{"formula": "NbP2", "sg": "C2/m", "xc": "PBEsol", "formation enthalpy [eV/atom]": -0.81}
{"formula": "NiPtZn6", "sg": "P4/mmm", "case": "1 + 1 superlattice", "xc": "PET-OMat-S (machine-learned potential)", "formation enthalpy [eV/atom]": -0.28}
{"formula": "AlCo₄Mn₂Ge", "sg": "P4/mmm, no. 123", "case": "1/1 SL", "xc": "PET-OMat-S (machine-learned potential)", "formation enthalpy [eV/atom]": -0.33}
{"formula": "CrMgN₂", "sg": "P6₃/mmc, no. 194", "xc": "PET-OMat-S (machine-learned potential)", "formation enthalpy [eV/atom]": -0.75}
{"formula": "AuBaAs", "sg": "P6₃/mmc, no. 194", "xc": "mBJ", "spectral reflectance at 589 nm [%]": 42.34, "589 nm refractive index": 4.085, "k (589 nm)": 1.575, "193 nm refractive index": 1.616, "k (193 nm)": 1.609}
{"formula": "IrCeSi", "sg": "I4₁md, no. 109", "xc": "r²SCAN+rVV10", "remark": "doubtful: it includes the strain energy of another functional's geometry", "formation enthalpy [eV/atom]": -0.99}
{"formula": "Co₂Ce₂SiGeH₂", "sg": "P4mm, no. 99", "case": "1/1 SL", "xc": "SOGGA11", "formation enthalpy [eV/atom]": -0.53}
{"formula": "ZrNb2Cd", "sg": "P42/mmc", "xc": "SevenNet-l3i5 (machine-learned potential)", "cell volume per atom [A^3/atom]": 20.0}